Within rSCAN, the (111) surface plane of face-centered cubic Pd (film thickness 11.4 Å) (remark: doubtful: it includes the strain energy of another functional's geometry) is found to have a surface energy σ of 1.54 J/m^2. Experimentally, Pd (fcc, Fm-3m) has a mean surface energy of 2.1 J/m².

Within GGA-PBEsol, the (0001) surface plane of Mo₃InTe₃ (P6₃/m) (film thickness 9.1 Å) is found to have a surface energy σ of 0.95 J/m^2.

Within PET-OMAD-S (machine-learned potential), the (100) surface of WRuO4 (Cmmm) (6.8 Å film) is found to have a surface energy σ of 1.26 J/m^2.

Within rSCAN, the (10-10) surface plane of ordered ScIn₀.₅Ga₀.₅O₃ (P-3m1) (film thickness 11.7 Å) (remark: doubtful: it includes the strain energy of another functional's geometry) is found to have a surface energy σ of 0.94 J/m^2.

Within r²SCAN, the (010) surface plane of MnP-type PtSi (film thickness 3.6 Å) (remark: doubtful: it includes the strain energy of another functional's geometry) is found to have a surface energy σ of 1.22 J/m^2.

The (110) surface of LiPd2Cu (Fm-3m) (6.4 Å film) was studied in GGA-PBEsol (remark: doubtful: it includes the strain energy of another functional's geometry), where its surface energy σ equals 1.43 J/m^2.

The (100) surface plane of ordered InAs₀.₅Sb₀.₅ (Pmn2₁) (film thickness 4.5 Å) was studied in GGA-PBE, where its surface energy σ equals 0.31 J/m^2.

The (010) surface plane of TiW₅ (Cmmm) (film thickness 6.7 Å) was studied in EAM (force field), where its surface energy σ equals 2.68 J/m^2.

The (001) surface of reidite (ZrSiO4) (I41/a) (10.6 Å film) was studied in MACE-MPA-0 (machine-learned potential), where its surface energy σ equals 0.82 J/m^2.

The (100) surface plane of AgAuPdSn (Pmn2₁) (film thickness 4.7 Å) was studied in PET-OMat-S (machine-learned potential), where its surface energy σ equals 0.66 J/m^2.

Within r²SCAN, the (010) surface of W3Mo (Immm) (4.5 Å film) (remark: doubtful: it includes the strain energy of another functional's geometry) is found to have a surface energy σ of 3.26 J/m^2.

The (010) surface plane of AgCuS (Cmcm) (film thickness 10.1 Å) was studied in r²SCAN, where its surface energy σ equals 0.44 J/m^2.

The (100) surface of BeZnSnGeP4 (I-4) (5.4 Å film) was studied in GGA-PBEsol, where its surface energy σ equals 0.96 J/m^2.

Within GGA-PBEsol, the (11-20) surface of AlBNP (P3m1) (6.3 Å film) (remark: doubtful: it includes the strain energy of another functional's geometry) is found to have a surface energy σ of 1.42 J/m^2.

The (010) surface plane of B33 ZrNi (Cmcm) (film thickness 15.0 Å) was studied in LDA (remark: doubtful: it includes the strain energy of another functional's geometry), where its surface energy σ equals 1.87 J/m^2.

Within PET-OMAD-S (machine-learned potential), the (111) surface plane of cuprite Cu₂O (film thickness 7.5 Å) is found to have a surface energy σ of 0.87 J/m^2.

Within GGA-PBE, the (010) surface plane of CoFe (Cmmm) (film thickness 12.1 Å) is found to have a surface energy σ of 2.26 J/m^2.

The (11-20) surface plane of ordered Cd₀.₅Zn₀.₅S₀.₅Se₀.₅ (P3m1) (film thickness 4.1 Å) was studied in revPBE (remark: doubtful: it includes the strain energy of another functional's geometry), where its surface energy σ equals 0.16 J/m^2.

The (100) surface plane of La₄N₃H₃ (P2/m) (film thickness 18.0 Å) was studied in GGA-PBEsol, where its surface energy σ equals 0.73 J/m^2.

The (010) surface of marcasite-type OsP2 (Pnnm) (14.7 Å film) was studied in GGA-PBE (remark: doubtful: it includes the strain energy of another functional's geometry), where its surface energy σ equals 1.85 J/m^2.

Within GGA-PBE, the (010) surface of VPtNi (Imm2) (11.0 Å film) is found to have a surface energy σ of 2.74 J/m^2.

The (10-10) surface plane of HfZr₂N₃ (P-3m1) (film thickness 8.3 Å) was studied in PET-OMAD-S (machine-learned potential), where its surface energy σ equals 2.81 J/m^2.

Within LDA, the (110) surface of KNaH2 (P4/mmm) (7.7 Å film) is found to have a surface energy σ of 0.17 J/m^2.

Within r²SCAN, the (110) surface plane of ordered In₀.₅Al₀.₅N (I-42d) (film thickness 10.0 Å) (remark: doubtful: it includes the strain energy of another functional's geometry) is found to have a surface energy σ of 2.00 J/m^2.